First-principles data

| Formula | Space group | measured | Functional | Remark | E_f [eV/atom] |
|---|---|---|---|---|---|
| InYZn | P6̄2m, No. 189 | - | r²SCAN | - | -0.5 |
| Ag8Tl | I4/mmm | - | r2SCAN+rVV10 | - | 0.0 |
| MgSn₅Se₆ | C2/m, No. 12 | - | r²SCAN | - | -0.6 |
| cubic Pb2ScNbO6 | Fm-3m | - | SevenNet-0 (machine-learned potential) | - | -2.3 |
| BaSrScNbO6 | R3 | - | r²SCAN | - | -3.5 |
| C2H6Zn | P21/c | - | r2SCAN+D3(BJ) | - | -0.1 |
| TaMo₂WTe₈ | Imm2, No. 44 | - | HSE06 | doubtful: it includes the strain energy of another functional's geometry | -0.3 |
| HfTiVTe₆ | P3m1, No. 156 | - | LDA | doubtful: it includes the strain energy of another functional's geometry | -0.6 |
| NbZrB₂ | Amm2, No. 38 | - | r²SCAN | - | -0.8 |
| Cs₂RbLaF₆ | Fm3̄m, No. 225 | - | PBEsol | - | -3.3 |
| SrPbSn₂O₆ | P4/nbm, No. 125 | - | HSE06 | - | -1.9 |
| ErSc2Ga4 | I4/mmm | - | r²SCAN | doubtful: it includes the strain energy of another functional's geometry | -0.7 |
| RuPdGe2Si2 | R-3m | - | r2SCAN-L | doubtful: it includes the strain energy of another functional's geometry | 0.0 |
| Ru₃Ge | P6₃/mmc, No. 194 | - | MS-PBEl | doubtful: it includes the strain energy of another functional's geometry | 0.1 |
| MoCo₅Al₂ | R3̄m, No. 166 | - | LDA | doubtful: it includes the strain energy of another functional's geometry | -0.1 |
| C₇H₆N₄O | P1̄, No. 2 | - | rVV10 | - | 0.0 |
| BaW₂O₆ | P3̄1m, No. 162 | - | r²SCAN | - | -2.4 |
| AgNCO | Cm, No. 8 | - | r2SCAN+D3(BJ) | - | -0.3 |
| NiPdAu2In | P3m1 | - | PBEsol | - | -0.1 |
| VNi | Amm2, No. 38 | - | r2SCAN+rVV10 | - | -0.1 |
| Ba₃AsClBr₂ | P4/mmm, No. 123 | - | HSE06 | - | -2.1 |
| AuAg | P2₁/m, No. 11 | Ag0.5Au0.5 (alloy, Fm-3m): formation enthalpy = -0.95 kcal/mol (solid solution) | HSE06 | - | -0.1 |
| AgGaSe2 | P42/m | AgGaSe2 (I-42d): formation enthalpy = -239.4 kJ/mol, or -0.6203 eV/atom (298 K, EMF) | OFR2 | - | -0.4 |
| HfCo₄Ga₃ | I4/mmm, No. 139 | - | mBEEF | doubtful: it includes the strain energy of another functional's geometry | -0.4 |